Simulation summary

DFT-r2SCAN gives CoTeSe2 [C2/m] a wavelength (dip in reflectance) of 650 nm and a reflectance (dip in reflectance) of 49 %.

DFT-r2SCAN gives ScTiCu4Zn2 [P4/mmm] a wavelength (dip in reflectance) of 460 nm and a reflectance (dip in reflectance) of 38 %.

DFT-r2SCAN predicts that MgPt2Al [Fm-3m, no. 225] has a wavelength (dip in reflectance) of 510 nm and a reflectance (dip in reflectance) of 45 %.

DFT-r2SCAN gives MnPd2As [Fm-3m] a wavelength (dip in reflectance) of 450 nm and a reflectance (dip in reflectance) of 46 %.

r²SCAN+rVV10 predicts that CdBi2 [I4/mmm, no. 139] has a wavelength (dip in reflectance) of 430 nm and a reflectance (dip in reflectance) of 49 %.

r²SCAN+rVV10 predicts that BaMgSb2 [P4/nmm] has a wavelength (dip in reflectance) of 650 nm and a reflectance (dip in reflectance) of 19 %.

r²SCAN+rVV10 gives Sr4La2Bi3O2 [I4/mmm] a wavelength (dip in reflectance) of 410 nm and a reflectance (dip in reflectance) of 33 %.

DFT-r2SCAN predicts that CaPd2 [P63/mmc, no. 194] has a wavelength (dip in reflectance) of 480 nm and a reflectance (dip in reflectance) of 50 %.

DFT-r2SCAN gives Mg2AuGa2 [C2/m, no. 12] a wavelength (dip in reflectance) of 620 nm and a reflectance (dip in reflectance) of 65 %.

DFT-r2SCAN predicts that YPd4In3 [P4/mmm, no. 123] has a wavelength (dip in reflectance) of 600 nm and a reflectance (dip in reflectance) of 43 %.

DFT-r2SCAN predicts that Ba2NiAsN [P4/mmm] has a wavelength (dip in reflectance) of 410 nm and a reflectance (dip in reflectance) of 27 %.

DFT-r2SCAN predicts that Sr3Rh3Zn [Cmcm] has a wavelength (dip in reflectance) of 410 nm and a reflectance (dip in reflectance) of 45 %.

DFT-r2SCAN gives NiCuGa4 [I4/mcm, no. 140] a wavelength (dip in reflectance) of 550 nm and a reflectance (dip in reflectance) of 56 %.

DFT-r2SCAN gives CaMg4In2 [P42/mnm, no. 136] a wavelength (dip in reflectance) of 620 nm and a reflectance (dip in reflectance) of 67 %.

DFT-r2SCAN gives Ca7Ga3N2 [Cmmm] a wavelength (dip in reflectance) of 590 nm and a reflectance (dip in reflectance) of 35 %.

DFT-r2SCAN gives Co2CrGa [P4/mmm, no. 123] a wavelength (dip in reflectance) of 740 nm and a reflectance (dip in reflectance) of 49 %.

DFT-r2SCAN gives Ti6PdSe2 [P-62m, no. 189] a wavelength (dip in reflectance) of 450 nm and a reflectance (dip in reflectance) of 52 %.

DFT-r2SCAN predicts that Mg3Zn3In8 [Immm] has a wavelength (dip in reflectance) of 620 nm and a reflectance (dip in reflectance) of 80 %.

DFT-r2SCAN predicts that Sc4Bi2N [I4/mmm] has a wavelength (dip in reflectance) of 540 nm and a reflectance (dip in reflectance) of 30 %.

DFT-r2SCAN gives Y2Zn3In [Fmmm] a wavelength (dip in reflectance) of 470 nm and a reflectance (dip in reflectance) of 34 %.

DFT-r2SCAN predicts that RhPd2Al3 [P4/mmm] has a wavelength (dip in reflectance) of 450 nm and a reflectance (dip in reflectance) of 26 %.

DFT-r2SCAN gives LaMgCuAu [F-43m] a wavelength (dip in reflectance) of 470 nm and a reflectance (dip in reflectance) of 44 %.

DFT-r2SCAN predicts that MgSc4Se5 [I4/m] has a wavelength (dip in reflectance) of 490 nm and a reflectance (dip in reflectance) of 5 %.

DFT-r2SCAN predicts that ScSeS [P21] has a wavelength (dip in reflectance) of 650 nm and a reflectance (dip in reflectance) of 23 %.

DFT-r2SCAN predicts that SrZn4Sn3 [P4/mmm] has a wavelength (dip in reflectance) of 600 nm and a reflectance (dip in reflectance) of 53 %.

DFT-r2SCAN predicts that Sc2CoZn [Cmcm, no. 63] has a wavelength (dip in reflectance) of 730 nm and a reflectance (dip in reflectance) of 38 %.

DFT-r2SCAN gives Bi6VO12 [R-3, no. 148] a wavelength (dip in reflectance) of 450 nm and a reflectance (dip in reflectance) of 16 %.

DFT-r2SCAN predicts that ScTiNi4Ga2 [P-6m2, no. 187] has a wavelength (dip in reflectance) of 690 nm and a reflectance (dip in reflectance) of 50 %.

DFT-r2SCAN gives BaAu3Ga [I4mm, no. 107] a wavelength (dip in reflectance) of 680 nm and a reflectance (dip in reflectance) of 45 %.

DFT-r2SCAN predicts that LaAgAu [P-6m2, no. 187] has a wavelength (dip in reflectance) of 560 nm and a reflectance (dip in reflectance) of 55 %.

DFT-r2SCAN predicts that TiRhCu [Pnma, no. 62] has a wavelength (dip in reflectance) of 440 nm and a reflectance (dip in reflectance) of 51 %.

DFT-r2SCAN predicts that Ti2CoCu [P4/mmm, no. 123] has a wavelength (dip in reflectance) of 620 nm and a reflectance (dip in reflectance) of 41 %.